Calculated properties

With PBE+SOC, we obtain for Ru [Cmcm] a density of states within about 0.4 eV of the Fermi energy of 0.860 states/eV per atom. With PBE+D3(BJ), we obtain for Se-site Br (site 3 of 4) in SSeV [P3m1, #156] (with 8.33% bromine) a density of states within about 0.4 eV of the Fermi energy of 0.523 states/eV per atom, a spin polarization ratio near the Fermi energy of -20.70 %, a net spin magnetisation per cell of 8.712 μB and a maximum site-projected spin moment of 0.794 μB. Calculations on Ta5NbN6 [Pm] with r2SCAN+rVV10 yield a density of states within about 0.4 eV of the Fermi energy of 0.100 states/eV per atom. Calculations on a neutral Co vacancy (4-fold site) in Al<sub>2</sub>Co<sub>3</sub>GeO<sub>8</sub> [Imm2, #44] (calculated in a cell of 28 atoms) with r²SCAN yield a density of states within about 0.4 eV of the Fermi energy of 0.276 states/eV per atom, a spin polarization ratio near the Fermi energy of 19.75 %, a net spin magnetisation per cell of 8.216 μB and a maximum site-projected spin moment of 2.575 μB. With PBEsol, we obtain for a neutral Te vacancy in PtTe [R-3m, #166] (calculated in a cell of 28 atoms) a density of states within about 0.4 eV of the Fermi energy of 0.493 states/eV per atom. Calculations on a neutral As antisite on the Mg site in As<sub>2</sub>MgP<sub>4</sub>Zn<sub>2</sub> [P-42m, #111] (calculated in a cell of 36 atoms) with r²SCAN yield a density of states within about 0.4 eV of the Fermi energy of 0.275 states/eV per atom. Calculations on Cu-site Mn (site 1 of 4) in Cu<sub>9</sub>NiPt<sub>2</sub> [P4/mmm, #123] (with 11.1% manganese) with LDA yield a density of states within about 0.4 eV of the Fermi energy of 0.426 states/eV per atom, a spin polarization ratio near the Fermi energy of 2.35 %, a net spin magnetisation per cell of 4.082 μB and a maximum site-projected spin moment of 3.215 μB. Calculations on a neutral Ni antisite on the Si site (next to 1 Co and 3 Ni) in CoNiSi<sub>4</sub> [P-1, #2] (calculated in a cell of 36 atoms) with r²SCAN yield a density of states within about 0.4 eV of the Fermi energy of 0.294 states/eV per atom. With PBEsol, we obtain for CW<sub>2</sub> [P-31m, #162] a density of states within about 0.4 eV of the Fermi energy of 0.553 states/eV per atom. With LDA, we obtain for TaSnS2Se2 [P3m1] a density of states within about 0.4 eV of the Fermi energy of 0.318 states/eV per atom. Calculations on MoRuSi<sub>2</sub> [Pmm2, #25] with PBE yield a density of states within about 0.4 eV of the Fermi energy of 0.416 states/eV per atom. With AM05, we obtain for a neutral Pt antisite on the Al site (10-fold site) in Al<sub>4</sub>CuPt [R-3m, #166] (calculated in a cell of 24 atoms) a density of states within about 0.4 eV of the Fermi energy of 0.358 states/eV per atom. Calculations on Si-site Bi in NiSi<sub>2</sub> [Fm-3m, #225] (with 25% bismuth) with LDA yield a density of states within about 0.4 eV of the Fermi energy of 0.424 states/eV per atom. With r²SCAN, we obtain for Ga-site Ge (site 4 of 5) in As<sub>2</sub>Ga<sub>5</sub>Sb<sub>3</sub> [R3m, #160] (with 6.67% germanium) a density of states within about 0.4 eV of the Fermi energy of 0.164 states/eV per atom. Calculations on SiSn [R3m] with PBE yield a density of states within about 0.4 eV of the Fermi energy of 0.131 states/eV per atom. Calculations on Pt substituting for Ni in 1T-NiTe2 [P-3m1] (1 in 9) with PBEsol yield a density of states within about 0.4 eV of the Fermi energy of 0.511 states/eV per atom. With r2SCAN+D3(BJ)-ATM, we obtain for S-site Cl (site 2 of 3) in NbS<sub>3</sub>TeW [P3m1, #156] (1 in every 12 substituted) (remark: doubtful) a density of states within about 0.4 eV of the Fermi energy of 0.583 states/eV per atom. Calculations on Al-site Ga (next to 6 Al and 6 Ta) in Al<sub>2</sub>C<sub>4</sub>Ta<sub>3</sub>Ti<sub>3</sub> [P3m1, #156] (1 in every 8 substituted) with SCAN yield a density of states within about 0.4 eV of the Fermi energy of 0.302 states/eV per atom. Calculations on CaIn<sub>3</sub>Sn<sub>3</sub>Zr [P4mm, #99] with PBEsol yield a density of states within about 0.4 eV of the Fermi energy of 0.505 states/eV per atom. Calculations on Hf-site Ti in HfNi<sub>2</sub>Si<sub>2</sub> [I4/mmm, #139] (1 in every 5 substituted) with PBEsol yield a density of states within about 0.4 eV of the Fermi energy of 0.558 states/eV per atom. Calculations on Ta-site Sn in GeSiTa [P3<sub>2</sub>12, #153] (1 in every 9 substituted) with PBE yield a density of states within about 0.4 eV of the Fermi energy of 0.355 states/eV per atom. Calculations on N-site C (next to 6 Hf) in Hf<sub>3</sub>N<sub>4</sub>Zr [Pm-3m, #221] (with 25% carbon) with LDA (remark: doubtful) yield a density of states within about 0.4 eV of the Fermi energy of 0.262 states/eV per atom. With PBE+D3(BJ), we obtain for orthorhombic Ru2ClBr5 [Amm2] a density of states within about 0.4 eV of the Fermi energy of 0.601 states/eV per atom. With PBEsol, we obtain for S-site P (next to 6 Mo) in CMoSZr [P-6m2, #187] (with 12.5% phosphorus) a density of states within about 0.4 eV of the Fermi energy of 0.463 states/eV per atom.